Relaxed structures from a DFT study of interstitial Cr in YAl3N4 (Cm)

They can include metastable forms and reference structures, such as a clean host or a free molecule. Learned potentials proposed many of the starting structures, and made any amorphous part.

A periodic cell (Al27CrN36Y9, charge +4, net moment 2 μB), relaxed in HSE06:
73
Lattice="0 -9.8123 0 9.1326 0 5.0285 -8.6343 -4.9061 5.0669" pbc="T T T"
N -0.16 -1.636 1.213
N 0.128 -8.136 1.416
N 0.138 -4.948 1.433
Al 1.9 -8.201 2.016
Al 1.912 -4.878 2.028
Al 1.517 -1.633 1.99
Al -1.298 -8.209 2.535
Al -1.299 -4.88 2.538
Al -1.393 -11.45 2.555
Al -3.409 -6.546 2.554
N 5.034 -8.13 3.413
N 5.028 -4.947 3.414
N -1.213 -9.806 3.514
N -1.663 -6.545 3.495
N -1.208 -3.283 3.515
N 5.036 -1.632 3.499
N 1.272 -1.633 3.848
N -4.643 -9.793 3.899
N 1.455 -8.229 3.923
N -4.739 -6.543 3.897
N 1.485 -4.849 3.941
N -4.639 -3.29 3.904
Al -5.639 -8.23 4.213
Al -5.638 -4.855 4.209
Al -5.466 -11.448 4.41
Al 0.43 -9.832 4.45
Al 0.437 -3.253 4.45
Al 6.533 -8.026 4.616
Al 6.538 -5.053 4.608
Cr 1.153 -6.538 4.709
Y 3.268 -1.654 4.85
Al 6.604 -1.634 4.758
Y 3.503 -8.268 4.962
Y 3.543 -4.863 5.013
Y -8.489 -14.645 5.085
Y -8.432 -11.442 5.104
Y -2.747 -9.702 5.064
Y -8.492 -8.257 5.092
Y -2.742 -3.376 5.067
Al -1.619 -6.542 5.356
N 2.586 -6.567 5.799
N -6.141 -8.093 6.211
Y -4.415 -6.538 6.183
N -6.145 -4.987 6.206
N -2.474 -11.444 6.285
N 3.42 -9.894 6.274
N -2.337 -7.956 6.307
N -2.336 -5.125 6.305
N 3.425 -3.21 6.285
N 0.193 -9.866 6.429
N 0.056 -6.542 6.373
N 0.193 -3.216 6.429
N -5.743 -11.448 6.5
N 6.047 -8.171 6.516
N 6.041 -4.916 6.511
N 6.06 -1.636 6.585
Al -0.79 -11.446 7.081
Al 5.08 -9.846 7.111
Al -0.551 -8.272 7.11
Al -0.549 -4.812 7.109
Al 5.085 -3.235 7.118
Al 1.93 -9.892 7.361
Al 1.812 -6.55 7.414
Al 1.928 -3.201 7.361
Al -3.893 -11.446 7.453
Al -2.972 -8.216 8.003
Al -2.967 -4.862 8.003
N 1.882 -4.896 8.249
N 1.879 -8.199 8.258
N 2.063 -11.454 8.422
N -1.187 -11.446 9.023
N -1.346 -8.221 8.985
N -1.345 -4.861 8.985

A periodic cell (Al27CrN36Y9, charge -2), relaxed in HSE06 with forces of up to 0.13 eV/Å left:
73
Lattice="0 -9.8123 0 9.1326 0 5.0285 -8.6343 -4.9061 5.0669" pbc="T T T"
N 0.003 -8.301 1.42
N 0.245 -4.984 1.379
N 0.243 -1.669 1.38
N 2.889 -6.616 2.259
Al 1.559 -8.462 2.405
Al 1.804 -4.927 2.388
N 2.82 -3.312 2.35
Al 1.776 -1.698 2.435
Al -1.296 -4.925 2.474
Al -1.29 -1.642 2.501
N 2.829 -9.89 2.629
Al -1.423 -8.209 2.554
Al 4.743 -9.818 2.683
Al 4.706 -3.289 2.669
Al -5.438 -8.024 3.271
N -1.274 -3.306 3.441
N -1.365 -6.535 3.495
N -1.411 -9.856 3.558
N -4.638 -9.657 3.569
N 5.064 -8.185 3.605
N 5.008 -4.942 3.573
N 5.02 -1.663 3.571
N -4.621 -6.406 3.683
N -4.553 -3.148 3.679
Al -5.54 -11.312 3.795
Al -5.574 -4.728 3.96
N 1.029 -11.47 4.19
N 0.992 -8.202 4.165
N 1.123 -4.968 4.164
Al 6.595 -4.915 4.519
Al 6.577 -1.636 4.522
Al 0.171 -9.845 4.629
Al 6.619 -8.168 4.572
Al 0.206 -6.558 4.574
Al 0.267 -3.315 4.571
Y 3.186 -8.158 4.711
Y 3.205 -1.579 4.809
Y 3.256 -4.918 4.891
Y -8.309 -4.94 5.036
Y -2.772 -13.039 5.119
Y -8.232 -11.567 5.107
Y -3.016 -9.863 5.115
Y -8.353 -8.229 5.07
Y -2.903 -6.537 5.088
Cr -5.491 -12.515 5.863
N 3.389 -9.723 6.169
N 3.436 -3.242 6.184
N 3.412 -6.624 6.263
N -2.636 -8.206 6.401
N -2.596 -4.91 6.423
N 6.164 -4.856 6.426
N 6.171 -1.602 6.435
N -2.415 -11.419 6.452
N 0.004 -9.763 6.534
N 6.107 -8.127 6.479
N -0.055 -6.545 6.499
N 0.007 -3.294 6.494
Al 5.184 -9.792 6.841
Al 5.203 -6.429 6.906
Al 5.182 -3.216 6.921
Al -0.742 -11.434 7.204
Al 1.774 -9.753 7.19
Al -0.911 -8.178 7.152
Al 1.735 -6.493 7.197
Al -0.873 -4.898 7.171
Al 1.813 -3.243 7.185
Al -3.716 -11.488 7.735
N 1.89 -11.386 8.064
N 1.921 -4.878 8.085
N 1.899 -8.115 8.191
N -1.118 -11.447 9.105
N -1.172 -8.181 9.067
N -1.172 -4.909 9.065

A periodic cell (Al27CrN36Y9, charge -2, net moment 2 μB), relaxed in HSE06 with forces of up to 0.12 eV/Å left:
73
Lattice="0 -9.8123 0 9.1326 0 5.0285 -8.6343 -4.9061 5.0669" pbc="T T T"
N 0.269 -4.963 1.384
N 0.254 -1.626 1.376
N 0.03 -8.207 1.492
N 2.813 -6.702 2.394
Al 1.823 -4.967 2.414
N 2.809 -3.3 2.393
Al 1.791 -1.646 2.427
N 2.797 -9.786 2.531
Al 1.564 -8.272 2.502
Al -1.261 -4.923 2.466
Al -1.271 -1.621 2.48
Al -1.419 -8.183 2.578
Al 4.724 -9.815 2.684
Al 4.792 -6.586 2.702
Al 4.687 -3.294 2.692
N -1.215 -3.285 3.408
N -4.6 -9.621 3.513
N -1.403 -6.501 3.538
N -1.42 -9.856 3.552
N 5.056 -8.2 3.608
N -4.573 -6.476 3.597
N 4.989 -4.945 3.604
N 5.016 -1.649 3.583
N -4.544 -3.147 3.723
Al -5.535 -11.235 3.753
Al -5.494 -4.853 3.869
N 1.061 -11.438 4.2
N 1.119 -4.969 4.203
N 0.956 -8.19 4.259
Al 6.6 -4.908 4.514
Al 6.603 -1.632 4.517
Al 0.151 -9.841 4.63
Al 6.625 -8.172 4.551
Al 0.168 -6.541 4.62
Al 0.313 -3.296 4.558
Y 3.173 -8.172 4.716
Y 3.216 -1.604 4.838
Y 3.242 -4.951 4.929
Y -8.226 -11.542 5.092
Y -3.044 -9.853 5.09
Y -8.299 -8.202 5.079
Y -2.976 -6.551 5.12
Y -8.223 -4.845 5.094
Y -2.657 -3.301 5.059
Cr -5.366 -12.676 5.72
N 3.39 -9.726 6.183
N 3.443 -3.261 6.213
N 3.422 -6.678 6.293
N -2.577 -11.478 6.425
N -2.659 -8.225 6.422
N 6.144 -8.135 6.446
N -2.598 -4.915 6.444
N 6.187 -4.847 6.426
N 6.181 -1.619 6.429
N -0.073 -9.803 6.53
N -0.084 -6.537 6.532
N -0.029 -3.281 6.484
Al 5.227 -9.803 6.816
Al 5.276 -6.445 6.878
Al 5.19 -3.219 6.93
Al -0.855 -11.447 7.188
Al 1.715 -9.771 7.166
Al -0.932 -8.185 7.167
Al 1.695 -6.509 7.208
Al -0.88 -4.899 7.205
Al 1.801 -3.241 7.211
N 1.901 -11.381 8.045
N 1.869 -8.143 8.142
Al 3.678 -8.039 8.053
N 1.95 -4.894 8.082
N -1.132 -11.446 9.087
N -1.157 -8.183 9.081
N -1.122 -4.903 9.103

A periodic cell (Al27CrN36Y9, charge -3, net moment 1 μB), relaxed in HSE06:
73
Lattice="0 -9.8123 0 9.1326 0 5.0285 -8.6343 -4.9061 5.0669" pbc="T T T"
N 0.231 -4.965 1.396
N 0.231 -1.657 1.384
N 0.009 -8.239 1.486
N 2.818 -6.704 2.397
Al 1.798 -4.979 2.398
N 2.81 -3.32 2.388
Al 1.766 -1.68 2.437
Al 1.568 -8.326 2.469
Al -1.3 -4.924 2.487
Al -1.3 -1.635 2.498
N 2.795 -9.839 2.595
Al -1.44 -8.194 2.572
Al 4.73 -9.811 2.671
Al 4.705 -3.291 2.675
Al -5.43 -8.047 3.205
N -4.595 -9.632 3.524
N -1.404 -6.523 3.534
N -1.287 -3.292 3.451
N -1.429 -9.86 3.556
N 5.069 -8.194 3.597
N -4.577 -6.468 3.596
N 5.018 -4.946 3.571
N 5.021 -1.651 3.568
N -4.62 -3.178 3.65
Al -5.525 -11.25 3.817
Al -5.502 -4.831 3.921
N 1.021 -11.464 4.196
N 0.957 -8.2 4.232
N 1.082 -4.966 4.178
Al 6.61 -4.919 4.513
Al 6.594 -1.633 4.516
Al 0.149 -9.844 4.63
Al 6.636 -8.17 4.551
Al 0.171 -6.552 4.607
Al 0.257 -3.309 4.588
Y 3.177 -8.144 4.7
Y 3.226 -4.918 4.838
Y 3.193 -1.577 4.8
Y -2.791 -13.044 5.081
Y -8.195 -11.548 5.11
Y -3.036 -9.893 5.123
Y -8.325 -8.221 5.073
Y -2.958 -6.525 5.115
Y -8.249 -4.877 5.094
Cr -5.377 -12.592 5.757
N 3.393 -9.72 6.148
N 3.428 -3.256 6.142
N 3.402 -6.605 6.225
N -2.645 -8.207 6.406
N 6.122 -8.133 6.438
N -2.572 -4.895 6.441
N 6.169 -4.855 6.418
N 6.163 -1.618 6.424
N -2.422 -11.456 6.476
N -0.015 -9.773 6.536
N -0.053 -6.538 6.529
N 0.038 -3.3 6.517
Al 5.193 -9.792 6.81
Al 5.214 -6.445 6.848
Al 5.151 -3.227 6.905
Al -0.745 -11.447 7.217
Al 1.768 -9.755 7.169
Al -0.916 -8.18 7.155
Al 1.74 -6.491 7.201
Al -0.862 -4.889 7.192
Al 1.855 -3.245 7.215
Al -3.778 -11.493 7.729
N 1.915 -11.371 8.037
N 1.957 -4.894 8.117
N 1.905 -8.121 8.164
N -1.1 -11.449 9.113
N -1.159 -8.181 9.07
N -1.127 -4.909 9.096

A periodic cell (Al27CrN36Y9, charge -3, net moment 3 μB), relaxed in HSE06:
73
Lattice="0 -9.8123 0 9.1326 0 5.0285 -8.6343 -4.9061 5.0669" pbc="T T T"
N 0.235 -4.971 1.385
N 0.25 -1.658 1.391
N 0.04 -8.221 1.494
N 2.816 -6.7 2.429
Al 1.798 -4.986 2.404
N 2.809 -3.324 2.409
Al 1.599 -8.313 2.488
Al -1.293 -4.928 2.481
Al 1.775 -1.673 2.461
Al -1.288 -1.636 2.489
Al -1.422 -8.178 2.574
N 2.795 -9.852 2.725
Al 4.724 -9.831 2.681
Al 4.812 -6.594 2.7
Al 4.701 -3.3 2.687
N -1.267 -3.294 3.437
N -1.418 -9.858 3.541
N -4.552 -9.599 3.507
N -4.584 -6.478 3.545
N 5.066 -8.208 3.602
N -1.426 -6.512 3.554
N 5.019 -4.95 3.582
N 5.025 -1.67 3.588
N -4.578 -12.849 3.66
Al -5.537 -11.175 3.704
Al -5.474 -4.819 4.013
N 1.018 -11.47 4.218
N 0.946 -8.195 4.245
N 1.078 -4.971 4.184
Al 6.638 -8.178 4.541
Al 6.615 -4.908 4.511
Al 6.611 -1.633 4.513
Al 0.15 -9.845 4.621
Al 0.157 -6.551 4.625
Al 0.269 -3.314 4.586
Y 3.171 -8.172 4.704
Y 3.196 -1.57 4.818
Y 3.224 -4.918 4.856
Y -8.214 -11.548 5.09
Y -3.019 -9.876 5.096
Y -8.293 -8.214 5.072
Y -3.041 -6.535 5.118
Y -8.22 -4.876 5.109
Y -2.745 -3.361 5.067
Cr -5.369 -12.546 5.689
N 3.395 -9.723 6.196
N 3.406 -6.62 6.215
N 3.426 -3.253 6.167
N -2.555 -11.514 6.419
N -2.655 -8.22 6.405
N 6.149 -8.121 6.423
N 6.178 -4.838 6.416
N 6.187 -1.609 6.413
N -0.077 -9.799 6.525
N -0.037 -6.544 6.542
N -2.544 -4.948 6.483
N 0.001 -3.297 6.511
Al 5.237 -9.785 6.798
Al 5.227 -6.431 6.834
Al 5.16 -3.198 6.906
Al -0.833 -11.467 7.182
Al 1.713 -9.756 7.155
Al -0.924 -8.171 7.154
Al 1.751 -6.48 7.205
Al -0.846 -4.913 7.212
Al 1.837 -3.25 7.217
N 1.889 -11.367 8.033
N 1.896 -8.134 8.143
Al 3.701 -8.047 8.118
N 1.977 -4.884 8.119
N -1.119 -11.449 9.083
N -1.141 -8.182 9.071
N -1.108 -4.909 9.107

A periodic cell (Al27CrN36Y9, charge -4), relaxed in HSE06 with forces of up to 0.17 eV/Å left:
73
Lattice="0 -9.8123 0 9.1326 0 5.0285 -8.6343 -4.9061 5.0669" pbc="T T T"
N -0.086 -8.37 1.438
N 0.215 -5.027 1.389
N 0.228 -1.72 1.39
Al 1.514 -8.521 2.365
N 2.945 -6.582 2.431
Al 1.797 -4.974 2.358
N 2.821 -3.335 2.358
Al -1.321 -4.943 2.483
Al -1.323 -1.663 2.507
Al 1.75 -1.734 2.46
Al 4.717 -9.811 2.628
Al -1.478 -8.219 2.57
N 2.787 -9.934 2.725
Al 4.73 -3.288 2.654
Al -5.419 -8.027 3.414
N -1.4 -6.548 3.523
N 5.069 -4.934 3.541
N -1.326 -3.323 3.457
N 5.019 -1.662 3.547
N -4.553 -12.836 3.623
N -1.442 -9.882 3.569
N -4.617 -9.639 3.556
N 5.099 -8.213 3.592
N -4.633 -6.399 3.635
Al -5.596 -11.263 3.851
N 0.954 -8.214 4.138
N 1.074 -4.966 4.138
Al -5.54 -4.602 4.135
N 0.994 -11.498 4.207
Al 6.626 -4.931 4.518
Al 6.58 -1.628 4.503
Al 0.151 -9.853 4.623
Al 6.652 -8.177 4.57
Y 3.168 -8.129 4.627
Al 0.192 -6.565 4.577
Al 0.22 -3.333 4.591
Y 3.239 -4.89 4.766
Y 3.191 -1.549 4.792
Y -8.288 -4.965 5.047
Y -8.135 -11.641 5.131
Y -3.031 -9.894 5.132
Y -8.35 -8.28 5.072
Y -2.959 -6.51 5.087
Y -2.867 -13.081 5.151
Cr -5.513 -12.395 5.943
N 3.383 -9.691 6.126
N 3.385 -6.558 6.145
N 3.433 -3.255 6.118
N -2.352 -11.447 6.441
N -2.622 -8.196 6.371
N 6.155 -4.854 6.418
N 6.162 -1.588 6.404
N 0.017 -9.742 6.528
N 6.083 -8.115 6.459
N 0.01 -6.547 6.515
N -2.518 -4.944 6.451
N 0.059 -3.316 6.516
Al 5.15 -9.765 6.819
Al 5.138 -6.424 6.862
Al 5.149 -3.194 6.897
Al -0.892 -8.162 7.137
Al -0.681 -11.447 7.216
Al 1.8 -9.72 7.167
Al 1.816 -6.454 7.202
Al -0.823 -4.905 7.183
Al 1.873 -3.246 7.194
Al -3.678 -11.507 7.721
N 1.873 -11.356 8.005
N 1.988 -4.859 8.135
N 1.939 -8.09 8.204
N -1.089 -11.457 9.107
N -1.156 -8.175 9.056
N -1.138 -4.924 9.073

A periodic cell (Al27CrN36Y9, charge -4, net moment 2 μB), relaxed in HSE06 with forces of up to 0.12 eV/Å left:
73
Lattice="0 -9.8123 0 9.1326 0 5.0285 -8.6343 -4.9061 5.0669" pbc="T T T"
N 0.204 -4.93 1.373
N 0.237 -1.606 1.367
N -0.045 -8.188 1.506
Al 1.745 -4.935 2.4
N 2.805 -3.268 2.381
Al 1.761 -1.607 2.419
Al -1.327 -4.908 2.476
Al -1.31 -1.622 2.477
N 2.749 -9.695 2.585
Al -1.502 -8.171 2.584
Al 1.389 -8.198 2.623
N 2.703 -6.658 2.562
Al 4.717 -3.264 2.643
Al -5.395 -8.164 3.34
N -1.292 -3.265 3.423
N -4.595 -6.545 3.547
N 5.023 -4.945 3.477
N -4.47 -3.223 3.463
N 5.02 -1.604 3.514
N -4.587 -9.776 3.563
N -1.428 -9.847 3.557
N 5.077 -8.171 3.608
N -1.432 -6.495 3.557
Al -5.473 -11.486 3.956
Al -5.435 -4.795 3.956
N 1.026 -11.423 4.181
N 1.031 -4.92 4.174
N 0.886 -8.172 4.356
Al 6.601 -4.939 4.455
Al 6.607 -1.593 4.467
Al 6.645 -8.166 4.556
Al 0.237 -3.269 4.58
Al 0.131 -9.844 4.676
Y 3.172 -8.16 4.698
Al 0.134 -6.496 4.668
Y 3.214 -4.936 4.741
Y 3.203 -1.575 4.766
Y -2.848 -13.071 5.089
Y -8.184 -11.529 5.107
Y -3.014 -9.869 5.136
Y -8.348 -8.181 5.063
Y -3.028 -6.47 5.117
Y -8.187 -4.819 5.091
N 3.428 -3.267 6.047
Cr -5.543 -12.995 6.106
N 3.385 -6.569 6.143
N 3.396 -9.744 6.152
N 6.171 -4.905 6.349
N -2.399 -11.449 6.434
N -2.613 -8.161 6.374
N 6.091 -8.165 6.439
N 6.188 -1.611 6.353
N -2.475 -4.889 6.45
N 0.082 -3.276 6.514
N 0.017 -9.791 6.585
N 0.003 -6.526 6.581
Al 5.172 -9.848 6.824
Al 5.16 -6.481 6.813
Al 5.186 -3.252 6.765
Al -0.886 -8.164 7.145
Al -0.741 -11.463 7.212
Al 1.819 -9.808 7.214
Al 1.818 -6.501 7.216
Al -0.789 -4.871 7.204
Al 1.905 -3.267 7.193
Al -3.839 -11.531 7.635
Al -3.864 -14.652 7.692
N 1.979 -11.427 8.084
N 2.007 -4.9 8.115
N 1.95 -8.155 8.189
N -1.176 -8.17 9.046
N -1.082 -11.457 9.101
N -1.086 -4.882 9.098

A periodic cell (Al27CrN36Y9, charge +6), relaxed in DD-RSH-CAM with forces of up to 0.21 eV/Å left:
73
Lattice="0 -9.8123 0 9.1326 0 5.0285 -8.6343 -4.9061 5.0669" pbc="T T T"
Y 0.119 -3.253 0.123
N -0.624 -8.47 1.005
N 0.105 -4.954 1.347
N 2.396 -9.536 1.353
N 0.222 -1.401 1.404
Al 1.783 -4.894 2.113
Al 0.459 -9.457 2.154
Cr 2.686 -8.096 2.2
Al 1.931 -1.789 2.153
Al -1.344 -4.896 2.506
Al -1.356 -1.651 2.489
Al -1.62 -8.081 2.554
N 4.321 -8.123 2.852
N 4.727 -1.663 3.439
N -0.973 -9.699 3.452
N -1.197 -6.556 3.484
N 4.906 -4.885 3.54
N -1.214 -3.235 3.476
N 1.534 -8.207 3.602
N 1.327 -11.398 3.937
N 1.293 -4.897 3.927
N -4.696 -13.068 3.968
N -4.62 -9.82 4.04
N 7.13 -6.591 4.024
N -4.716 -6.461 4.04
N 6.729 -9.732 4.097
N 7.335 -3.145 4.056
Al -5.555 -11.442 4.299
Al -5.64 -4.838 4.338
Al 0.456 -6.53 4.373
Al 0.424 -3.236 4.412
Al -5.519 -8.162 4.488
Al 6.221 -1.713 4.647
Al 0.494 -9.881 4.694
Al 6.433 -4.794 4.674
Y 3.252 -4.877 4.99
Y -2.78 -13.041 5.092
Y -8.463 -11.555 5.149
Y 3.234 -11.43 5.058
Y -2.615 -9.813 5.077
Y 3.624 -8.169 5.084
Al 6.84 -8.179 5.09
Y -2.755 -6.524 5.093
N 3.37 -6.522 6.325
N -2.321 -4.877 6.348
N 3.439 -3.265 6.35
N -6.159 -11.602 6.369
N -2.277 -11.43 6.388
N 3.343 -9.771 6.382
N -2.515 -8.185 6.412
N 0.219 -6.583 6.414
N 0.288 -3.229 6.4
N 0.19 -9.75 6.546
N 6.032 -11.425 6.625
N -5.828 -8.232 6.556
N 6.055 -4.878 6.608
N 5.818 -8.114 6.699
Al -0.553 -4.876 6.653
Al -0.595 -11.462 7.108
Al 4.99 -9.834 7.222
Al -0.825 -8.129 7.183
Al 4.979 -6.423 7.224
Al 5.078 -3.269 7.171
Al 1.933 -6.579 7.428
Al 1.959 -3.251 7.424
Al 1.897 -9.738 7.511
Al -3.949 -8.217 7.559
Al -3.149 -11.402 7.937
Al -3.245 -4.919 7.887
N 1.934 -11.421 8.401
N 1.921 -4.882 8.371
N 1.993 -8.136 8.523
Y 0.216 -5.207 9.631

A periodic cell (Al27CrN36Y9, charge +5, net moment 1 μB), relaxed in DD-RSH-CAM:
73
Lattice="0 -9.8123 0 9.1326 0 5.0285 -8.6343 -4.9061 5.0669" pbc="T T T"
Y 0.12 -3.24 0.136
N -0.604 -8.421 1.03
N 2.362 -9.672 1.314
N 0.113 -4.957 1.354
N 0.175 -1.403 1.418
Al 1.809 -4.86 2.102
Al 1.944 -1.717 2.114
Al 0.457 -9.432 2.203
Cr 2.741 -8.136 2.159
Al -1.35 -4.897 2.511
Al -1.378 -1.644 2.498
Al -1.626 -8.077 2.567
N 4.422 -8.135 2.965
N 4.774 -1.658 3.449
N -1.028 -9.721 3.457
N -1.223 -6.542 3.492
N 4.905 -4.889 3.528
N -1.218 -3.241 3.475
N 1.408 -8.281 3.645
N 1.328 -11.399 3.929
N 1.3 -4.915 3.92
N -4.706 -13.061 3.997
N -4.633 -9.811 4.024
N 7.135 -6.592 4.033
N -4.709 -6.468 4.028
N 6.818 -9.756 4.092
N 7.342 -3.177 4.055
Al -5.581 -11.423 4.304
Al 0.45 -6.574 4.343
Al -5.647 -4.854 4.382
Al 0.434 -3.238 4.398
Al -5.518 -8.155 4.486
Al 6.262 -1.716 4.647
Al 0.497 -9.849 4.675
Al 6.424 -4.792 4.667
Y 3.249 -11.431 5.035
Y 3.407 -8.17 5.035
Y 3.257 -4.877 4.99
Y -2.765 -13.051 5.109
Y -8.533 -11.518 5.093
Y -2.638 -9.818 5.08
Al 6.817 -8.195 5.096
Y -2.763 -6.521 5.106
N -6.14 -11.457 6.306
N 3.373 -6.521 6.32
N 3.446 -3.258 6.346
N -2.276 -11.428 6.394
N 3.342 -9.781 6.371
N -2.499 -8.187 6.411
N 0.231 -6.601 6.415
N -2.299 -4.887 6.359
N 0.292 -3.239 6.393
N 0.195 -9.752 6.544
N -5.824 -8.196 6.546
N 6.022 -11.427 6.621
N 6.052 -4.878 6.603
N 5.829 -8.124 6.712
Al -0.536 -4.896 6.676
Al -0.586 -11.459 7.08
Al 4.983 -9.819 7.203
Al -0.81 -8.139 7.183
Al 4.977 -6.444 7.21
Al 5.075 -3.266 7.18
Al 1.938 -6.573 7.431
Al 1.963 -3.254 7.41
Al 1.899 -9.745 7.504
Al -3.927 -8.205 7.566
Al -3.209 -4.885 7.919
Al -3.14 -11.442 7.964
N 1.941 -4.885 8.347
N 1.917 -11.428 8.387
N 1.99 -8.139 8.525
Y 0.288 -5.148 9.685

A periodic cell (Al27CrN36Y9, charge +4, net moment 2 μB), relaxed in DD-RSH-CAM with forces of up to 0.13 eV/Å left:
73
Lattice="0 -9.8123 0 9.1326 0 5.0285 -8.6343 -4.9061 5.0669" pbc="T T T"
Y 0.077 -3.275 0.044
N 2.262 -9.619 1.249
N -0.506 -8.186 1.156
N 2.263 -6.745 1.25
N 0.07 -4.946 1.345
N 0.069 -1.613 1.348
Al 1.111 -8.181 2.08
Al 1.756 -4.922 2.096
Al 1.757 -1.634 2.096
Al -1.347 -11.427 2.515
Al -1.345 -4.947 2.513
Al -1.563 -8.187 2.698
N 4.505 -8.188 2.845
N -1.198 -3.281 3.427
N 4.844 -4.923 3.517
N 4.847 -1.641 3.519
N -1.288 -9.839 3.567
N -1.288 -6.535 3.566
N 1.298 -11.418 3.934
N 1.133 -8.184 3.907
N 1.297 -4.948 3.935
N -4.737 -9.851 3.99
N -4.736 -6.514 3.989
N 7.289 -3.28 4.023
N 7.031 -9.76 4.116
N 7.031 -6.609 4.114
Al -5.688 -11.405 4.362
Al -5.689 -4.962 4.362
Al 0.452 -3.278 4.353
N -4.746 -13.089 4.53
Al 0.349 -9.822 4.508
Al -5.568 -8.183 4.49
Al 0.35 -6.546 4.507
Al 6.373 -4.829 4.653
Al 6.376 -1.729 4.654
Y 3.212 -8.184 4.773
Y 3.234 -4.899 5.025
Y 3.234 -1.658 5.024
Y -2.816 -9.859 5.146
Y -2.814 -6.518 5.146
Y -2.539 -3.282 5.115
Al 6.867 -8.184 5.184
N 3.368 -9.746 6.234
N 3.367 -6.623 6.236
Cr -5.196 -13.09 6.417
N -2.245 -11.462 6.415
N -2.537 -8.188 6.421
N -2.243 -4.916 6.416
N 0.296 -3.28 6.37
N 0.204 -9.763 6.496
N 0.205 -6.609 6.494
N 3.503 -3.278 6.45
N 6.036 -11.446 6.601
N -5.854 -8.184 6.561
N 6.037 -4.924 6.6
N 5.901 -8.185 6.779
Al -0.514 -11.448 6.929
Al -0.512 -4.925 6.93
Al 5.21 -3.279 6.992
Al 4.964 -9.815 7.172
Al -0.829 -8.186 7.157
Al 4.964 -6.554 7.172
Al 1.929 -9.742 7.398
Al 1.928 -6.632 7.399
Al 1.943 -3.28 7.4
Al -3.959 -8.187 7.59
Al -3.097 -11.473 7.99
Al -3.096 -4.902 7.99
N 1.923 -11.445 8.311
N 1.922 -4.928 8.31
N 2.004 -8.188 8.468
Y 0.51 -11.375 10.004
Y 0.513 -5.001 10.005

A periodic cell (Al27CrN36Y9, charge +3, net moment 3 μB), relaxed in DD-RSH-CAM with forces of up to 0.11 eV/Å left:
73
Lattice="0 -9.8123 0 9.1326 0 5.0285 -8.6343 -4.9061 5.0669" pbc="T T T"
Y 0.015 -9.769 0.036
Y 0.014 -3.316 0.035
N 0.156 -1.637 1.31
N 0.212 -8.054 1.401
N 0.212 -5.031 1.399
N 2.739 -6.541 1.538
Al 2.084 -8.348 2.022
Al 2.083 -4.735 2.022
Al 1.862 -1.635 2.065
Al -1.42 -8.245 2.425
Al -1.42 -4.843 2.424
Al -1.342 -1.638 2.426
Cr 0.66 -6.542 2.582
N -1.211 -9.816 3.41
N 4.676 -8.202 3.401
N -1.096 -6.544 3.438
N 4.675 -4.885 3.4
N -1.213 -3.271 3.41
N 4.75 -1.638 3.455
N 1.264 -8.069 3.924
N -4.621 -6.539 3.93
N 1.262 -5.011 3.924
N 1.294 -1.634 3.926
N -4.641 -9.813 3.967
N -4.641 -3.266 3.967
Al -5.533 -11.446 4.408
Al 0.377 -9.819 4.449
Al -5.505 -8.167 4.435
Al 6.291 -8.185 4.432
Al -5.505 -4.914 4.435
Al 6.291 -4.895 4.432
Al 0.376 -3.262 4.449
Al 6.343 -1.634 4.489
Al 0.432 -6.54 4.885
Y -2.71 -9.805 5.041
Y 3.216 -8.178 5.039
Y -2.696 -6.544 5.011
Y 3.216 -4.907 5.039
Y -2.711 -3.281 5.041
Y 3.224 -1.635 5.034
N -2.597 -11.449 6.359
N 3.348 -9.806 6.368
N -2.536 -8.153 6.37
N 3.317 -6.543 6.378
N -2.537 -4.934 6.37
N 3.348 -3.279 6.368
N 0.096 -9.801 6.485
N 6.014 -8.171 6.492
N -5.751 -8.102 6.491
N -5.75 -4.981 6.491
N 6.014 -4.91 6.492
N 0.096 -3.282 6.486
N 6.022 -1.635 6.507
N 0.104 -6.541 6.683
Al -0.888 -11.447 7.075
Al 5.04 -9.829 7.121
Al 5.031 -6.541 7.103
Al 5.039 -3.252 7.12
Al -0.876 -8.2 7.187
Al -0.877 -4.882 7.187
Al -4.003 -11.45 7.537
Al 1.877 -9.803 7.471
Al -3.969 -8.134 7.515
Al -3.969 -4.954 7.516
Al 1.877 -3.285 7.471
Al 1.911 -6.544 7.58
N 1.989 -11.45 8.443
N 1.985 -8.195 8.518
N 1.985 -4.893 8.517
N -1.408 -14.693 9.043
N -1.496 -11.445 8.953
N -1.409 -8.199 9.043
Y 0.436 -11.45 9.92
